First-principles data

compound	case	method	remark	ionisation energy (face with the higher vacuum level) [eV]	ionisation energy (face with the lower vacuum level) [eV]	electron affinity (face with the higher vacuum level) [eV]	electron affinity (face with the lower vacuum level) [eV]	theoretical band gap (counting any surface states) [eV]
a free-standing (211) film of 5 cation layers cut from antipolar orthorhombic (Pbca) Hf0.5Zr0.5O2	indexed on a 10.0 × 5.2 × 5.1 Å cell, Hf and Zr in alternate planes, in-plane lattice relaxed, with areas as cut, bare	one-shot HSE06 on r²SCAN+rVV10 orbitals and geometries	not checked against measurements; the k-mesh can miss a band edge	7.91	7.85	2.62	2.56	5.3